First-principles data

With HSE06, we obtain for YCu2Al3 in P6/mmm a mean density of states in a window of roughly ±0.2 eV centred on EF of 0.217 states/eV per atom.
With r2SCAN, we obtain for VWGe2Si2 in C2/m (with the lattice vectors of TaWGe2Si2) an electron-phonon mass enhancement parameter λ of 0.253 and an electron mean free path at room temperature of 8.292 nm.